Computed values

compound; space group; functional; mean atomic volume [Å³/atom]
Lu2PtAl3; R-3m; MACE-MPA-0 (machine-learned potential); 18.7